Simulation summary

A neutral zinc vacancy defect (Vac_Zn) (site 1 of 2) in Zn4Mg3O7 in Imm2, orthorhombic (28 atoms/cell) was studied in PBEsol, where its calculated maximum bandgap in the neighbourhood of the Fermi energy equals 1.544 eV and its calculated energy separation between the highest filled and lowest empty states equals 0.000 eV.